Computed values

Compound  Case  Theory  Remark  Result
an As dangling bond (backed by one Al, one Ga and one In) with Se in place of the As near the interface of Al2O3 on As-terminated In0.5Ga0.5As(001)  0.8 Å into the In0.5Ga0.5As from interface 2, the lower As-terminated (001) face of In0.5Ga0.5As against Al2O3  HISS  one site in one model; the defect moves or rebonds away from this site; not checked against measurements  passivation reaction energy (negative if exothermic) exchanging atoms with trigonal Se and grey As (Fermi level at mid-gap of In0.5Ga0.5As) -1.04 eV
SiH2(NHtBu)2 adsorbed on bare Pd(111)  coverage 0.61 per nm², reacted: split into SiC8H20N2 (on Pd) and 2 × H (on Pd), 2 Si-H bonds opened  r²SCAN+rVV10  this method missed its lab check  reactive adsorption energy from the gas (negative if exothermic) -4.48 eV